DFT results

[r²SCAN] Cu2TiSe3 [C2/m]: formation energy per atom = -0.8 eV per atom
[r²SCAN] Ag5Au4Sb [P-1]: formation energy per atom = 0.0 eV per atom
[r²SCAN] Cu2CdMnS4 [I-42m]: formation energy per atom = -0.6 eV per atom
[r²SCAN] Sc₅Mg₄Zr [P4/mmm]: formation energy per atom = 0.0 eV per atom
[r²SCAN] Ba8Bi4O17 [I4mm]: formation energy per atom = -2.1 eV per atom
[r²SCAN] NaZnRhF6 [P-31c]: formation energy per atom = -2.4 eV per atom
[r2SCAN+rVV10] Au(H₅O₂)(NO₃)₄·H₂O [C2/c]: formation energy per atom = -0.6 eV per atom
[r2SCAN+rVV10] Cd3In2Se6 [R3]: formation energy per atom = -0.7 eV per atom
[r²SCAN] ZrCo₄Sn₆ [I-42m]: formation energy per atom = 0.0 eV per atom
[r²SCAN] ZrNi₈Au₃ [R3m]: formation energy per atom = -0.1 eV per atom
[r²SCAN] HfAsTe [Immm]: formation energy per atom = -0.9 eV per atom
[r²SCAN] Y₅PdCu₄ [P4/mmm]: formation energy per atom = -0.4 eV per atom
[r²SCAN] Mg₅Au₂Ga [Pbam]: formation energy per atom = -0.4 eV per atom
[r²SCAN] Ca₂Au₃In₅ [Cmc2₁]: formation energy per atom = -0.6 eV per atom
[r²SCAN] Y₄ZnGa₃ [P4/mmm]: formation energy per atom = -0.6 eV per atom
[r²SCAN] PuTaN₃ [Pnma]: formation energy per atom = -1.4 eV per atom
[r²SCAN] LuNi₄P₂ [P4₂/mnm]: formation energy per atom = -0.9 eV per atom
[r²SCAN] Ta₆FeGa [Pm-3]: formation energy per atom = -0.1 eV per atom
[r²SCAN] AgInGaSn [Pmm2]: formation energy per atom = 0.1 eV per atom
[r²SCAN] WCo₇ [Fm-3m]: formation energy per atom = 0.2 eV per atom
[r²SCAN] CsBH₄ [P4₂/nmc]: formation energy per atom = -0.5 eV per atom [experiment: CsBH4 (face-centred cubic, Fm-3m): formation enthalpy -63 kcal/mol (298 K)]
[r²SCAN] Y₃MgRhPt₂Zn₂ [Amm2]: formation energy per atom = -0.9 eV per atom
[r²SCAN] TbPt₂Sn [P6₃/mmc]: formation energy per atom = -1.1 eV per atom
[r²SCAN] PuPtIn [P-62m]: formation energy per atom = -0.9 eV per atom
[r2SCAN+rVV10] TlCuCdS2 [P2/c]: formation energy per atom = -0.5 eV per atom
[r²SCAN] CoSc6Se5 [C2/m]: formation energy per atom = -1.6 eV per atom
[r²SCAN] Zr₂Zn₁₆Ga [R3m]: formation energy per atom = -0.2 eV per atom
[r²SCAN] Li₄Cd [C2/m]: formation energy per atom = -0.1 eV per atom
[r2SCAN+rVV10] Ba4IrAuBr2 [P2/m]: formation energy per atom = -1.2 eV per atom
[r²SCAN] RhPd₃ [Pm-3m]: formation energy per atom = 0.1 eV per atom
[r²SCAN] Sc₂MgGa₃ [Fmmm]: formation energy per atom = -0.5 eV per atom
[r²SCAN] Ca2LaAu [Cmcm]: formation energy per atom = -0.4 eV per atom